First-principles data

- rhombohedral Cd2Al3CrS8 (R-3m): PET-OMat-S (machine-learned potential) bulk elastic modulus 81 GPa
- strontiofluorite (strontium fluoride), (111) surface, 6.6 Å film: PET-MAD-S 1.6 (machine-learned potential) specific surface energy 0.4 J m-2; vs lab value: surface energy 0.42 J/m² (single crystal, (111) face, cleavage)